First-principles data

Task: estimate the PBEsol result for ordered ZnSe0.25Te0.75 (space group R3m).
Answer: elastic Debye temperature 233.6 K

Q: What does HSE06 give for BaVF6 (space group R-3m) (remark: doubtful)?
A: The hole mass (harmonic mean over directions) is 6.664 m_e.

Q: What does LAK give for Rh4Sn3Pb5 (space group P-43m)?
A: The volume is 25 Å³ per atom.

Q: What does PBEsol give for ScHfP2 (space group I4_1/amd) (remark: without LO-TO splitting)?
A: The highest zone-center phonon is 364 cm⁻¹.